r2SCAN+rVV10 and r2SCAN gives Ag2In2SeS3 (C2) (remark: signs depend on the cell's orientation) a piezoelectric stress coefficient (e14) of 0.06 C/m², a piezoelectric stress coefficient (e16) of -0.31 C/m², a piezoelectric stress coefficient (e21) of -0.30 C/m², a piezoelectric stress coefficient (e22) of -0.06 C/m², a piezoelectric stress coefficient (e23) of 0.27 C/m² and a piezoelectric stress coefficient (e25) of 0.18 C/m². r2SCAN+rVV10 and r2SCAN gives MgSrBaAs2 (Cmc2_1, no. 36) (remark: signs depend on the cell's orientation) a piezoelectric stress coefficient (e15) of 0.06 C/m², a piezoelectric stress coefficient (e24) of 0.29 C/m², a piezoelectric stress coefficient (e31) of -0.03 C/m², a piezoelectric stress coefficient (e32) of 0.46 C/m² and a piezoelectric stress coefficient (e33) of -0.61 C/m². DFT-r2SCAN predicts that ZrTiO4 (P1) (remark: signs depend on the cell's orientation) has a piezoelectric stress coefficient (e21) of -0.54 C/m², a piezoelectric stress coefficient (e22) of -0.46 C/m², a piezoelectric stress coefficient (e23) of -0.13 C/m², a piezoelectric stress coefficient (e24) of -0.23 C/m², a piezoelectric stress coefficient (e25) of -0.07 C/m² and a piezoelectric stress coefficient (e26) of -0.04 C/m². DFT-r2SCAN gives dilithium metasilicate (Cmc2_1, no. 36) (remark: signs depend on the cell's orientation) a piezoelectric stress coefficient (e15) of -0.10 C/m², a piezoelectric stress coefficient (e24) of -0.16 C/m², a piezoelectric stress coefficient (e31) of -0.26 C/m², a piezoelectric stress coefficient (e32) of -0.30 C/m² and a piezoelectric stress coefficient (e33) of 1.23 C/m². r2SCAN+rVV10 and r2SCAN predicts that tellurium(IV) fluoride (P2_12_12_1, no. 19) (remark: signs depend on the cell's orientation) has a piezoelectric stress coefficient (e14) of 0.02 C/m², a piezoelectric stress coefficient (e25) of 0.35 C/m² and a piezoelectric stress coefficient (e36) of 0.14 C/m². r2SCAN+rVV10 and r2SCAN predicts that Mg3Se2S (Cc, no. 9) (remark: signs depend on the cell's orientation) has a piezoelectric stress coefficient (e11) of 0.22 C/m², a piezoelectric stress coefficient (e12) of -0.22 C/m², a piezoelectric stress coefficient (e13) of 0.00 C/m², a piezoelectric stress coefficient (e15) of 0.16 C/m², a piezoelectric stress coefficient (e24) of 0.16 C/m² and a piezoelectric stress coefficient (e26) of -0.22 C/m². DFT-r2SCAN gives GaAlP2O8 (C2, no. 5) (remark: signs depend on the cell's orientation) a piezoelectric stress coefficient (e14) of -0.28 C/m², a piezoelectric stress coefficient (e16) of -0.04 C/m², a piezoelectric stress coefficient (e21) of -0.06 C/m², a piezoelectric stress coefficient (e22) of -0.07 C/m², a piezoelectric stress coefficient (e23) of 0.07 C/m² and a piezoelectric stress coefficient (e25) of -0.29 C/m². r2SCAN+U+rVV10 and HSE06 predicts that C2H14Mn2N2O10P2 (P1) (remark: signs depend on the cell's orientation) has a piezoelectric stress coefficient (e11) of -0.03 C/m², a piezoelectric stress coefficient (e12) of -0.35 C/m², a piezoelectric stress coefficient (e13) of -0.18 C/m², a piezoelectric stress coefficient (e14) of 0.05 C/m², a piezoelectric stress coefficient (e15) of -0.05 C/m² and a piezoelectric stress coefficient (e16) of -0.19 C/m². PBEsol+U gives GeTa3P6O24 (R3, no. 146) (remark: signs depend on the cell's orientation) a piezoelectric stress coefficient (e11) of 0.02 C/m², a piezoelectric stress coefficient (e14) of 0.02 C/m², a piezoelectric stress coefficient (e15) of -0.20 C/m², a piezoelectric stress coefficient (e22) of -0.06 C/m², a piezoelectric stress coefficient (e31) of -0.02 C/m² and a piezoelectric stress coefficient (e33) of -0.02 C/m². DFT-r2SCAN predicts that LiKSi2O5 (P2_1, no. 4) (remark: signs depend on the cell's orientation) has a piezoelectric stress coefficient (e34) of 0.03 C/m² and a piezoelectric stress coefficient (e36) of 0.04 C/m². DFT-r2SCAN gives β-cadmium diphosphide (P4_32_12, no. 96) (remark: signs depend on the cell's orientation) a piezoelectric stress coefficient (e14) of 0.01 C/m². r2SCAN+rVV10 and r2SCAN gives indium sesquitelluride (Imm2, no. 44) (remark: signs depend on the cell's orientation) a piezoelectric stress coefficient (e15) of -0.06 C/m², a piezoelectric stress coefficient (e24) of 0.24 C/m², a piezoelectric stress coefficient (e31) of -0.02 C/m², a piezoelectric stress coefficient (e32) of 0.23 C/m² and a piezoelectric stress coefficient (e33) of 0.13 C/m². DFT-r2SCAN gives AlGeP (P3m1, no. 156) (remark: signs depend on the cell's orientation) a piezoelectric stress coefficient (e15) of -0.05 C/m², a piezoelectric stress coefficient (e22) of -0.03 C/m², a piezoelectric stress coefficient (e31) of -0.01 C/m² and a piezoelectric stress coefficient (e33) of 0.10 C/m². DFT-r2SCAN gives 15R-ZnS (R3m) (remark: signs depend on the cell's orientation) a piezoelectric stress coefficient (e15) of -0.10 C/m², a piezoelectric stress coefficient (e22) of 0.02 C/m², a piezoelectric stress coefficient (e31) of -0.13 C/m² and a piezoelectric stress coefficient (e33) of 0.17 C/m². DFT-r2SCAN predicts that Rb3VO8C (Cm, no. 8) (remark: signs depend on the cell's orientation) has a piezoelectric stress coefficient (e11) of 0.01 C/m², a piezoelectric stress coefficient (e12) of -0.12 C/m², a piezoelectric stress coefficient (e13) of 0.13 C/m², a piezoelectric stress coefficient (e15) of 0.12 C/m², a piezoelectric stress coefficient (e24) of -0.06 C/m² and a piezoelectric stress coefficient (e26) of -0.12 C/m². r2SCAN+U and HSE06 predicts that MgMo2O10P2 (P1, no. 1) (remark: signs depend on the cell's orientation) has a piezoelectric stress coefficient (e11) of 0.08 C/m², a piezoelectric stress coefficient (e12) of 0.10 C/m², a piezoelectric stress coefficient (e13) of 0.17 C/m², a piezoelectric stress coefficient (e14) of -0.05 C/m², a piezoelectric stress coefficient (e15) of -0.05 C/m² and a piezoelectric stress coefficient (e16) of -0.10 C/m². r2SCAN+U and HSE06 predicts that VBaOF4 (Fdd2, no. 43) (remark: signs depend on the cell's orientation) has a piezoelectric stress coefficient (e15) of 0.27 C/m², a piezoelectric stress coefficient (e24) of -0.22 C/m², a piezoelectric stress coefficient (e31) of 0.39 C/m², a piezoelectric stress coefficient (e32) of -0.10 C/m² and a piezoelectric stress coefficient (e33) of 0.71 C/m². r2SCAN+U and HSE06 gives Mo2YCaO8 (I-4, no. 82) (remark: signs depend on the cell's orientation) a piezoelectric stress coefficient (e14) of -0.28 C/m², a piezoelectric stress coefficient (e15) of 0.03 C/m², a piezoelectric stress coefficient (e31) of -0.27 C/m² and a piezoelectric stress coefficient (e36) of 0.47 C/m². r2SCAN+rVV10 and r2SCAN gives AlInAg2Te4 (I-4, no. 82) (remark: signs depend on the cell's orientation) a piezoelectric stress coefficient (e14) of -0.13 C/m², a piezoelectric stress coefficient (e15) of 0.01 C/m², a piezoelectric stress coefficient (e31) of -0.01 C/m² and a piezoelectric stress coefficient (e36) of -0.05 C/m². DFT-r2SCAN predicts that Tl2MoO4 (C2) (remark: signs depend on the cell's orientation) has a piezoelectric stress coefficient (e14) of -0.10 C/m², a piezoelectric stress coefficient (e16) of -0.16 C/m², a piezoelectric stress coefficient (e21) of -0.31 C/m², a piezoelectric stress coefficient (e22) of -0.36 C/m², a piezoelectric stress coefficient (e23) of -0.09 C/m² and a piezoelectric stress coefficient (e25) of -0.21 C/m². DFT-r2SCAN predicts that CuAg2AsO4 (P1, no. 1) (remark: signs depend on the cell's orientation) has a piezoelectric stress coefficient (e11) of -0.24 C/m², a piezoelectric stress coefficient (e12) of -0.20 C/m², a piezoelectric stress coefficient (e13) of -0.31 C/m², a piezoelectric stress coefficient (e14) of 0.41 C/m², a piezoelectric stress coefficient (e15) of -0.02 C/m² and a piezoelectric stress coefficient (e16) of -0.14 C/m². DFT-r2SCAN gives BeCdSe2 (Pna2_1, no. 33) (remark: signs depend on the cell's orientation) a piezoelectric stress coefficient (e15) of 0.11 C/m², a piezoelectric stress coefficient (e24) of 0.07 C/m², a piezoelectric stress coefficient (e31) of 0.10 C/m², a piezoelectric stress coefficient (e32) of 0.12 C/m² and a piezoelectric stress coefficient (e33) of -0.11 C/m². DFT-r2SCAN gives AlInP2 (P-4m2, no. 115) (remark: signs depend on the cell's orientation) a piezoelectric stress coefficient (e15) of -0.01 C/m² and a piezoelectric stress coefficient (e31) of -0.03 C/m². r2SCAN+rVV10 and r2SCAN predicts that BiSnBS4 (P21) (remark: signs depend on the cell's orientation) has a piezoelectric stress coefficient (e14) of 0.01 C/m², a piezoelectric stress coefficient (e16) of -0.08 C/m², a piezoelectric stress coefficient (e21) of -0.42 C/m², a piezoelectric stress coefficient (e22) of 0.24 C/m², a piezoelectric stress coefficient (e23) of -0.05 C/m² and a piezoelectric stress coefficient (e25) of 0.38 C/m². DFT-r2SCAN gives NbP2S8 (P-4n2) (remark: signs depend on the cell's orientation) a piezoelectric stress coefficient (e15) of -0.01 C/m² and a piezoelectric stress coefficient (e31) of -0.05 C/m². DFT-r2SCAN predicts that Al10Ge2O19 (Cmc2_1, no. 36) (remark: signs depend on the cell's orientation) has a piezoelectric stress coefficient (e15) of 0.04 C/m², a piezoelectric stress coefficient (e24) of -0.04 C/m², a piezoelectric stress coefficient (e31) of -0.14 C/m², a piezoelectric stress coefficient (e32) of 0.20 C/m² and a piezoelectric stress coefficient (e33) of 0.19 C/m². r2SCAN+rVV10 and r2SCAN gives selenium disulphide (C2, no. 5) (remark: signs depend on the cell's orientation) a piezoelectric stress coefficient (e14) of 0.01 C/m², a piezoelectric stress coefficient (e16) of -0.05 C/m², a piezoelectric stress coefficient (e21) of -0.03 C/m², a piezoelectric stress coefficient (e22) of -0.09 C/m², a piezoelectric stress coefficient (e23) of -0.08 C/m² and a piezoelectric stress coefficient (e25) of -0.02 C/m². r2SCAN+U and HSE06 predicts that InFeTeO6 (P4_2nm, no. 102) (remark: signs depend on the cell's orientation) has a piezoelectric stress coefficient (e15) of -0.16 C/m², a piezoelectric stress coefficient (e31) of -0.02 C/m² and a piezoelectric stress coefficient (e33) of 0.04 C/m². DFT-r2SCAN gives Cu4ZrSe4 (I-42m) (remark: signs depend on the cell's orientation) a piezoelectric stress coefficient (e14) of -0.01 C/m² and a piezoelectric stress coefficient (e36) of -0.10 C/m². DFT-r2SCAN gives TiHf3Ba4O12 (Amm2, no. 38) (remark: signs depend on the cell's orientation) a piezoelectric stress coefficient (e15) of 0.33 C/m², a piezoelectric stress coefficient (e24) of 0.82 C/m², a piezoelectric stress coefficient (e31) of -0.11 C/m², a piezoelectric stress coefficient (e32) of 0.58 C/m² and a piezoelectric stress coefficient (e33) of 1.00 C/m². r2SCAN+rVV10 and r2SCAN gives MgGaAlTe2Se2 (P1) (remark: signs depend on the cell's orientation) a piezoelectric stress coefficient (e21) of 0.02 C/m², a piezoelectric stress coefficient (e22) of -0.03 C/m², a piezoelectric stress coefficient (e23) of 0.01 C/m², a piezoelectric stress coefficient (e24) of -0.01 C/m², a piezoelectric stress coefficient (e25) of 0.10 C/m² and a piezoelectric stress coefficient (e26) of -0.01 C/m². DFT-r2SCAN predicts that Zn2Sc2O5 (R3m) (remark: signs depend on the cell's orientation) has a piezoelectric stress coefficient (e15) of -0.02 C/m², a piezoelectric stress coefficient (e22) of 0.02 C/m², a piezoelectric stress coefficient (e31) of -0.09 C/m² and a piezoelectric stress coefficient (e33) of 0.16 C/m².